First-principles data

- gas-phase reaction [Sc(SMe)3]2 → 2 Sc(SMe)3: a collision-limit estimate on CCSD(T)//PBE0-D3(BJ) (remark: not checked against measurements) log10 of the upper limit to the high-pressure-limit rate constant (s⁻¹) at 200 °C -8.9, log10 of the upper limit to the high-pressure-limit rate constant (s⁻¹) at 300 °C -3.7, log10 of the upper limit to the high-pressure-limit rate constant (s⁻¹) at 400 °C 0.0
- atom of hydrogen bound to the Si-terminated (112) face of tetragonal MoSi₂ already covered with 14.5 extra silicon atoms per square nanometer, surface cell area 1.24 nm²: r²SCAN+rVV10//rev-vdW-DF2 (remark: the same calculation in rev-vdW-DF2 missed its lab check on clean surfaces; the layer is metastable) formation energy w.r.t. H₂ gas -0.77 eV, coverage-induced change in adsorption energy from the clean surface (positive if weaker) -0.15 eV
- amorphous Al2O3 with 7.2 OH per nm², reaction Ru(tmm)(CO)3 → Ru(tmm)(CO)2* + CO (Ru(tmm)(CO)3 = tricarbonyl(trimethylenemethane)ruthenium) at a full inhibitor layer of bis(dimethylamino)dimethylsilane (bound by SiMe2(NMe2)2 + H* → SiC4H12N* + C2H7N; 1.8 per nm²), 1.11 nm² cell: ωB97M-V//r²SCAN+rVV10 (remark: not checked against measurements; from a constrained structure, not a true saddle; one patch of a glass that a learned potential made; the slab has a lower form) apparent barrier (transition state vs. separated reactants) 1.73 eV, Ea from the adsorbed state 2.33 eV, increase in TS energy caused by the inhibitor, relative to the uninhibited surface, each at its best site 1.03 eV
- CH₃-terminated amorphous SiO₂ (4.1 Si-CH₃ nm⁻²), surface Si atom (bonded to 2 O and C, and to O of the adsorbate; 1.8 Å below the adsorbate-free surface's top heavy atom) beside reacted atomic O (turned into CH3O (with CH3 from the slab, on Si)), 0.69 nm⁻² coverage: r²SCAN on r²SCAN+rVV10 geometries (remark: one small patch, and a learned potential made the glass; other products may be lower) Si Bader charge (ground state) 3.12 e, Bader charge of Si with the core hole (hole charge included) 3.01 e
- vapor-phase elimination of atomic O from HNO to give NH: B2GP-PLYP-D3(BJ)//ωB97X-D3(BJ) (remark: not checked against measurements) bond dissociation energy D_0 4.86 eV
- breakup of the free negative ion PS₂⁻ into PS and S⁻ fragments: ωB97M-V//ωB97X-D3(BJ) (remark: not checked against measurements) dissociation energy D_0 4.13 eV
- polar Pca2₁ HfO₂ containing La on 6.25% of cation sites together with compensating O-site vacancies on 1.56% of O sites, (111)-oriented film, ε = -2% (biaxial), one Hf₃₀La₂O₆₃ special quasirandom structure, monodomain, x1 along the long cell axis, x3 along P referenced to fluorite: r²SCAN (remark: not checked against measurements) effective piezoelectric coefficient d33,f of a clamped film along the film normal -5.96 pm/V
- fluorinated (1̄11) surface of monoclinic ZrO₂ with 18.0 F atoms per nm², ligand transfer F* + Si(CH3)4 → CH3* + SiF(CH3)3, which hands CH3 to a top Zr atom (originally bonded to 5 F and 3 O), 1.33 nm² surface cell: r²SCAN+rVV10 (remark: other bonds change too; the starting site has a lower form; the surface is metastable, as it has a lower form) ΔZPE of activation from the adsorbed state 0.01 eV, zero-point energy correction to the transition-state energy, relative to the separated reactants 0.03 eV
- clean (110)-oriented RuAl surface, surface Ru atom (bonded to 6 Al and 4 Ru, and to O of the adsorbate; level with the adsorbate-free surface's top heavy atom; one of 4 alike) beside reacted H2O2 (split into 2 × OH (on Al and Ru)), 1.00 nm⁻² coverage: RPBE ΔSCF on r²SCAN+rVV10 geometries (remark: its lab check passed, but had no case like this; its calibration, in a metal, may not carry over; other products may be lower) Ru 3d5/2 XPS peak position on a Fermi-referenced binding-energy scale calibrated with one measured line 278.67 eV
- gaseous InH3(AsH3), name: (arsine)trihydridoindium: B2GP-PLYP-D3(BJ)//ωB97X-D3(BJ) (remark: not checked against measurements) IP_vert 9.75 eV, adiabatic ionization potential (cation consists of loosely bound fragments) 7.27 eV, adiabatic electron affinity EA_ad 0.23 eV, VDE of the anion 1.22 eV
- V_O near the a-ZrO₂/a-Al₂O₃ interface, mixed Al/Zr coordination (1 Al, 3 Zr), 0.6 Å inside a-ZrO₂ from interface 2, EF at the top of the a-ZrO₂ valence band, μ set by molecular O₂: r²SCAN (remark: one site in one model; not checked against measurements) defect formation energy E_f for q = +1 3.51 eV, defect formation energy E_f for q = 0 6.34 eV
- atomic F adsorbed on bare Pt(111), coverage 0.94 per nm²: r²SCAN+rVV10 (remark: the program warned about an electronic state) shortest F-Pt bond length between adsorbate and surface 1.95 angstrom
- bond-breaking step NH₃* → NH₂* + H* on chlorine-precovered molybdenum (110), 8.9 Cl nm⁻², surface cell area 1.12 nm²: r²SCAN+rVV10//rev-vdW-DF2 (remark: not checked against measurements; the layer rearranges into a higher form than its reference, and a lower one may exist) reaction energy for separately adsorbed reactants and products -0.02 eV
- β-Si₃N₄(0001) (θ_F = 6.0 nm⁻², θ_NH = 6.0 nm⁻²), top Si atom (originally bonded to 3 N and 1 F) carrying 1 hfac (the surface has 1 F fewer), 1.50 nm² surface cell: r²SCAN+rVV10 net Bader charge on the Si atom 3.25 e, net Bader charge of all ligands -0.88 e, outward relaxation of the Si atom 0.01 angstrom, shortest Si–surface bond length 1.69 angstrom, number of bonds anchoring the silicon atom to the surface that remain 3
- hexagonal GaN, nitrogen–gallium divacancy (V_N–V_Ga), charge 0, atom: N with 3 Ga at 1.85 to 1.86 Å, 2.1 Å from the defect: HSE06 ΔSCF on r²SCAN geometries (remark: such values missed their lab check) N 1s BE shift vs. pristine crystal -1.62 eV
- perovskite-type SrTiO₃ with 2 In on the Ti sublattice and 1 vacancy on the O sublattice per 8 formula units, lowest-energy configuration found, zero stress, space group P1, pseudocubic axes with a ≤ b ≤ c: r²SCAN+rVV10 (remark: not checked against measurements; the cell is polar, so this may be a frozen ferroelectric's response; omits the quantum motion that keeps real SrTiO3 non-polar; includes local shifts around the defects) ionic polarization P_ion (nominal charges) 10.4 μC/cm2
- InGaZnO₄ (amorphous, quench rate = 3 K/ps), O atom (bonded to 3 In and 1 Zn at 2.03 to 2.20 Å), defect-free, melt-quenched sample 2: HSE06 on r²SCAN geometries (remark: such values missed their lab check; a learned potential made the glass) C_Q(¹⁷O) -2.49 MHz
- F-43m InP containing 3.1×10²⁰ cm⁻³ of Ge_P defects (1.56% of P sites), host at its undoped r2SCAN+rVV10 lattice constants, with regularly spaced neutral dopants: r²SCAN (remark: not checked against measurements) ⟨Δa/a⟩ expected on full cell relaxation 0.066 %, (Δa/a)/N_dopant 2.15 Å³, calculated strain-only band gap change ΔEg on doping -0.012 eV
- reaction Ni(iPr-dad)* → Ni(CH3CH(CH3)NCHCHNC(CH3)CH3)* + H* on Al/Ni-terminated NiAl(110), iPr-dad: 1,4-diisopropyl-1,4-diazabutadiene: rev-vdW-DF2 (remark: this method puts whole depositions too far uphill) reaction energy for separately adsorbed reactants and products 0.14 eV
- polar orthorhombic (Pca21) Hf0.5Zr0.5O2 with Ce on 12.5% of the cation sites, (111) film at +2% biaxial strain, one quasi-random Hf14Zr14Ce4O64 cell, single domain, axis 1 the long one and 3 along the polarization as counted from fluorite: r²SCAN+rVV10 (remark: not checked against measurements) e33 -1.53 C/m², e31 -2.36 C/m², e32 -1.73 C/m², e15 -0.35 C/m², e24 0.65 C/m²
- Sn_Ga defect near the interface between amorphous HfO₂ and the amorphous InGaZnO₄ beneath it, 6.2 Å into the a-InGaZnO₄ from interface 1: r²SCAN (remark: one site in one model; shallow levels aren't counted) charge state stable throughout the band gap of amorphous InGaZnO₄ 1 e
- H₂O + Si(OH)₂(SiH₃)₂ reaction yielding Si(OH)₃(SiH₃) + SiH₄ in water, un-ionized molecules at 1 M in pure water, without explicit solvation: LC-ωPBE-D3(BJ)/SMD//B3LYP-D4 (remark: checked against only a few measurements) ΔG at 25 °C -113.1 kJ mol⁻¹
- [Cu(C₂H₃O₂)(OH)(H₂O)₃] (solvent: water), square pyramidal, doublet, ligand bound by 1 carboxyl O; ligand, in any protonation state: acetate: B3LYP-D4/C-PCM with no outer waters d(O–H) of the most positively charged hydrogen 0.971 angstrom, zero-point vibrational energy 356.7 kJ mol⁻¹, copper coordination number (CN) 5
- polar orthorhombic Hf₀.₅Zr₀.₅O₂ (space group Pca2_1) with 3.12% of the cations replaced by Ga and 3.12% by Ta, no applied stress, one SQS realization with cell contents Hf₁₅Zr₁₅GaTaO₆₄: r²SCAN+rVV10 (remark: not checked against measurements) Hill bulk modulus, BH 210 GPa, G_VRH 111 GPa
- gas-phase oxidative addition Ru(cod)(CO)2 + H2 → RuH2(cod)(CO)2, cod: 1,5-cyclooctadiene: ωB97M-V//ωB97X-D3(BJ) Eckart tunneling correction factor for the highest transition state at 100 °C 1, Eckart tunneling correction factor for the highest transition state at 200 °C 1, Eckart tunneling correction factor for the highest transition state at 300 °C 1, Eckart tunneling correction factor for the highest transition state at 400 °C 1
- Ge in place of Ga at the 180° domain wall on (10-10) in wurtzite GaN, the zigzag inversion boundary IDB*, charge +1, one defect per 99 Å² of wall: LDA on r²SCAN+rVV10 geometries (remark: not checked against measurements; uncorrected for its images' field, which can attract the wall) Eb to the domain wall (positive if attractive) 0.104 eV, absolute energy difference between the two domains 0.000 eV
- Si-F hydrolysis of Si(OSiH₃)₃-F (fluorinated SiO₂ cluster model, aqueous, HF-assisted), 3 additional explicit water molecules, 1 M etchant, associative mechanism: ωB97M-V/SMD//B3LYP-D4 (remark: this method missed its lab check) ΔGRC relative to isolated reactants (T = 25 °C) 24.8 kJ mol⁻¹, ΔG(INT) vs. separated reactants (adduct, 25 °C) 68.2 kJ mol⁻¹, ΔG of TS2 vs. separated reactants (Si–F cleavage, 25 °C) 81.2 kJ mol⁻¹, relative free energy of the product complex (PC) at 25 °C, with the sum of the isolated reactants set to zero 46.9 kJ mol⁻¹
- organosilicate glass (SiCOH) with CH3/Si = 1/3 (Si₃₀C₁₀O₅₅H₃₀ model), reaction Si-CH3 + NH3 → Si-NH2 + CH4 of one molecule with one Si-CH3 bond, transition state for one representative 1.83 Å Si–C bond, attacked Si coordinated by 3 O and 1 C, leaving C by 3 H and 1 Si at 109°, 111° and 112° to that bond: r²SCAN+rVV10 (remark: the glass is a bond-switching model) imag. freq. (rest of host fixed) 1340 1/cm, interatomic distance from the attacked Si center to the leaving-group C 2.33 angstrom, Si–N distance (attacked atom to the molecule's N) 1.85 angstrom, N(molecule)–H(transferred) distance 1.23 angstrom, distance between the leaving C and the transferred H 1.46 angstrom
- bare tungsten(110), reaction HfCl4 → HfCl3* + Cl* at a full inhibitor layer of benzaldehyde (bound by benzaldehyde → C7H5O* + ½ H2; 2.0 per nm²), less one molecule per cell,, 1.48 nm² supercell: r²SCAN+rVV10 atoms-in-molecules (AIM) charge of the reacting W atom at the transition state 0.12 e, atoms-in-molecules (AIM) charge of the reacting Hf atom at the transition state 1.91 e, atoms-in-molecules (AIM) charge of the reacting Cl atom at the transition state -0.68 e
- amorphous HfO2 with 6.7 OH per nm², reaction [C2F3O2]* + HfCp(NMe2)3 → NMe2* + [C2F3O2]Hf(C5H5)(NMe2)2* (HfCp(NMe2)3 = (cyclopentadienyl)tris(dimethylamido)hafnium) at a full inhibitor layer of CF3COOH (bound by CF3COOH + OH* → C2O2F3* + H2O; 4.2 per nm²), 1.19 nm² cell, gas at 10 Pa: transition-state theory on optB88-vdW//r²SCAN+rVV10 (remark: not checked against measurements; an unconfirmed saddle; one patch of a glass that a learned potential made; the product can fall back, so it assumes a further step that takes 1 s; with estimated vibrations) log10 of the net rate per site in s⁻¹ at 150 °C, for this reaction in the absence of competing ones -11.6, log10 of the net rate per site in s⁻¹ at 250 °C, for this reaction in the absence of competing ones -12.8, log10 of the net rate per site in s⁻¹ at 350 °C, for this reaction in the absence of competing ones -13.6
- TaN(001)/amorphous SiO₂/TaN(001) with an excess of 4.0 O atoms nm⁻², Ta atom (bonded to 1 O at 1.97 Å and 5 N at 2.13 to 2.40 Å; in the electrode's outer plane) in a stack: LAK ΔSCF on r²SCAN geometries (remark: atoms' shifts narrowly missed their lab check; one small model of the interface) offset of the solid's Fermi-referenced Ta 4f binding energy from the vacuum-referenced Ta 4f ionization energy of gaseous TaF₅ -11.01 eV, Ta 4f BE shift vs. the electrode-interior average 0.72 eV
- isolated neutral Cu–I diatomic system, most stable electronic state found, E = 0 for the dissociated atoms: scalar-relativistic Hartree-Fock (remark: not checked against measurements) interaction energy at a separation of 1.3 Å 40.21 eV, interaction energy at a separation of 1.4 Å 25.60 eV, interaction energy at a separation of 1.5 Å 16.10 eV, interaction energy at a separation of 1.6 Å 9.828 eV, interaction energy at a separation of 1.8 Å 2.848 eV, interaction energy at a separation of 2 Å -0.217 eV